First-principles data

body-centered tetragonal NbO2 (No. 88)
functional: r2SCAN
direction-averaged coefficient of linear thermal expansion (CLTE) at 300 K: 2.1 ppm/°C
mean αL (300–1000 K): 3.2 ppm/°C
mean linear CTE at 300 K (full QHA): 2.2 ppm/°C
Gruneisen constant at 300 K: 0.55
thermal pressure coefficient at 300 K: 1.5 MPa/K
ZPE-induced relative change in equilibrium volume: 0.46 % of volume
measured: Grüneisen parameter 1.239 (tetragonal, 298 K, Hill average from single-crystal constants, ultrasonic pulse)

Yb3P6O6N8 (P-3), at 600 K
functional: r2SCAN
cutoff frequency for 50% of the phonon heat transport in 100 nm grains: 387 cm-1
cutoff frequency for 90% of the phonon heat transport in 100 nm grains: 737 cm-1

Zn2GeSiAs4 (No. 82), holes in the valence band
functional: HSE06+SOC
S (600 K, doping 1e+18 cm⁻³): 552 μV/K
S (600 K, doping 1e+19 cm⁻³): 358 μV/K
S (600 K, doping 1e+20 cm⁻³): 185 μV/K
S (600 K, doping 1e+21 cm⁻³): 76 μV/K

Ag3Hg2In3Te8 (No. 81), at 300 K
functional: r²SCAN+rVV10
cutoff frequency for 50% of the phonon heat transport in 100 nm grains: 30 cm-1
cutoff frequency for 90% of the phonon heat transport in 100 nm grains: 76 cm-1

YWN3 (No. 6), at 600 K
functional: r2SCAN
cubic-to-harmonic force ratio in percent at classical thermal displacements: 18
percentage contribution of four-phonon processes to the scattering of heat-carrying phonons: 8
wave-like tunneling share of κL in percent: 3

BiMn2O5 (Pbam)
functional: r²SCAN+U
shortest Mn–O distance: 1.88 angstrom
shortest Bi–O distance: 2.29 angstrom

TiSnS3 (No. 62)
functional: r²SCAN+rVV10
u_rms(S) along a at 298 K: 0.126 angstrom
root-mean-square displacement of sulfur atoms along b at 298 K: 0.091 angstrom
root-mean-square displacement of sulfur along the c axis at 298 K: 0.103 angstrom

Hf2GaSb3 (No. 115)
functional: PBEsol+SOC
superconducting Tc for a Coulomb pseudopotential of 0.10: 0.84 K
superconducting Tc for a Coulomb pseudopotential of 0.16: 0.14 K